HfCr2Al5 [I4/mmm] by DFT (r2SCAN) -> V/N 15.7 Å3/atom
Fe6ZnInN2 [R-3m] by DFT (r2SCAN) -> V/N 11.6 Å3/atom